Task: estimate the DFT-r2SCAN result for Rh3CuGa4 (space group P4/mmm, tetragonal).
Answer: volume 13 Å3/atom

Q: What does DFT-HSE06 give for a (001) film of LaSn (about 13 Å thick, with Eu for the outermost La)?
A: The magnetic moment per atom is 1.3 μ_B/atom.

Task: estimate the HISS result for the (11-20) face of TiIr2RhAl4 (space group R-3m, rhombohedral) (6.4 Å film) (remark: not the ground state).
Answer: electronic DOS in a window of about ±0.2 eV centered on the Fermi energy 0.251 states/eV per atom, near-EF spin polarization 16.48 % and maximum local spin moment 1.150 μ_B

Q: What does DFT-r2SCAN give for a neutral vacancy on the Sc sublattice in ScIrCoB2 (space group I-4m2, tetragonal) (25-atom cell, from the pure elements)?
A: The formation enthalpy is 4.4 eV.

Task: estimate the DFT-HSE06 result for a Pb dopant on a Sn site in V3Sn (space group P4/mmm, tetragonal) (1 in 8).
Answer: substitutional energy 1.1 eV

Task: estimate the DFT-r2SCAN result for the (010) face of orthorhombic silver indium selenide (8.5 Å film).
Answer: E_vac − E_VBM 5.8 eV

Task: estimate the MS1 result for CaRhFeAsP (space group C2, monoclinic).
Answer: volume 16 Å3/atom

Q: What does DFT-r2SCAN give for ordered YAl0.75Ga0.25O3 (space group P-1, triclinic)?
A: The enthalpy of mixing ΔH_mix from the Pnma end members YGaO3 and YAlO3 is 5.053 meV per atom.

Q: What does mBEEF give for MnNiCo6B4 (space group Amm2, orthorhombic) (remark: doubtful: it includes the strain energy of another functional's geometry)?
A: The formation enthalpy is -0.2 eV per atom.

Task: estimate the vdW-DF-C09 result for the (100) face of ReCr2O6 (space group P42/mnm, tetragonal) (9.0 Å film).
Answer: maximum local spin moment 2.646 μ_B

Task: estimate the DFT-PBEsol result for a slab cut parallel to the (100) plane of CaZn2Al2 (about 8 Å thick, with Ga for the outermost Al) (remark: doubtful).
Answer: electronic DOS in a window of about ±0.2 eV centered on the Fermi energy 0.436 states/eV per atom

Q: What does PBEsol+SOC give for AlB2-type zirconium diboride?
A: The electronic DOS in a window of about ±0.4 eV centered on the Fermi energy is 0.104 states/eV per atom.

Q: What does DFT-PBEsol give for a neutral Tl interstitial in pseudo-hollandite TlCr5Se8 (28-atom cell, from the pure elements) (remark: doubtful: it relaxed to a cell whose proportions differ from the given one's by over 8%)?
A: The formation enthalpy is 1.2 eV.

Task: estimate the DFT-PBEsol result for the (110) surface of LaAuSn (space group F-43m) (9.7 Å film).
Answer: work function φ 3.3 eV

Task: estimate the DFT-r2SCAN result for Zn4Sn4AsP5Sb2 (space group P1).
Answer: mean interatomic distance between phosphorus and its 4 nearest neighbouring atoms 2.469 Å

Task: estimate the PBEsol+DMFT result for Ba2CuO2IBr (space group I4mm, tetragonal).
Answer: computed band gap Eg 1.6 eV